According to HSE06 on r²SCAN geometries, an O atom (bonded to 2 Ga and 2 Zn; 3.01 Å from the defect) at interstitial H (charge +1; as a hydroxyl; nearest metals Zn at 2.4 Å, Zn at 2.5 Å, In at 2.7 Å, Ga at 2.7 Å and Zn at 2.8 Å) in a-InGaZnO4 model prepared by cooling at 3 K/ps (remark: such values missed their lab check; a learned potential made the glass; includes a lasting rearrangement of the glass) has a quadrupole coupling C_Q of ¹⁷O of -3.03 MHz.